## HfZrS4 (space group P2/m), sheet, 1 layer
PBEsol results
calculated VBM–CBM gap: 1.0 eV

## CdHg3SeSTe2 (space group Cm)
r²SCAN0 results
calculated VBM–CBM gap: 1.0 eV

## tetragonal TaLuO4 (space group I41/amd)
r²SCAN results
calculated VBM–CBM gap: 4.9 eV

## R-Nb2O5(100) surface, film thickness 13.0 Å
PBE results
calculated VBM–CBM gap: 1.4 eV
experimental value: bulk Nb2O5 (phase not stated): band gap 3.4 eV (approximate)